DFT results

Q: What does HSE06 + SOC give for the AlP/In₀.₁₂₅Al₀.₈₇₅As₀.₃₇₅P₀.₆₂₅ interface (substrate: AlP(001))?
A: The conduction-band offset (In₀.₁₂₅Al₀.₈₇₅As₀.₃₇₅P₀.₆₂₅ minus AlP) is 0.0601 eV, the valence-band offset (AlP minus In₀.₁₂₅Al₀.₈₇₅As₀.₃₇₅P₀.₆₂₅) is -0.481 eV, the theoretical bandgap of AlP is 2.25 eV and the theoretical bandgap of In₀.₁₂₅Al₀.₈₇₅As₀.₃₇₅P₀.₆₂₅ is 1.83 eV.

Q: What does HSE06 + SOC give for the Ga₀.₄₃₇₅Al₀.₅₆₂₅N/Al₀.₈₇₅In₀.₁₂₅N interface (substrate: AlN(0001))?
A: The conduction-band offset (Al0.875In0.125N minus Ga0.4375Al0.5625N) is -0.110 eV, the theoretical bandgap of Ga0.4375Al0.5625N is 4.54 eV and the theoretical bandgap of Al0.875In0.125N is 4.46 eV.